{"formula": "Ti-doped 3C-SiC (F-43m) with 6.25% of the C sites substituted (3.0×10²¹ cm⁻³)", "case": "periodic doping, neutral charge state, lattice vectors held at pristine r2SCAN values, 3m symmetry at the dopant, SOC off", "xc": "TASK on r²SCAN geometries", "remark": "not checked against measurements; the valence band edge is ill-defined", "calculated mean energy of the Ti d level in the gap (above the valence band edge) [eV]": 1.38, "calculated bottom of the Ti d level in the gap (above the valence band edge) [eV]": 0.850, "calculated top of the Ti d level in the gap (above the valence band edge) [eV]": 2.15, "filling of the Ti d level in the gap [%]": 100, "share on Ti of the Ti d level in the gap [%]": 46}